Calculated properties

## the gas-phase ion-pair formation e⁻ + Nb(iPr)F4 → Nb(iPr)F3⁺ + F⁻ + e⁻
B2GP-PLYP-D3(BJ)//ωB97X-D3(BJ) results
remark: not checked against measurements
thermochemical threshold energy at 0 K: 9.13 eV

## gas-phase ion-pair formation e⁻ + CoH(chd) → CoH⁻ + chd⁺ + e⁻, chd: 1,3-cyclohexadiene
CCSD(T)//ωB97X-D3(BJ) results
remark: not checked against measurements; spin-contaminated; a ground state's spin is unsure
thermochemical threshold energy at 0 K: 9.59 eV